## CrMn$_{2}$Ru (space group P4/mmm)
DFT-r2SCAN results
density of states at the Fermi energy: 0.30 per eV per atom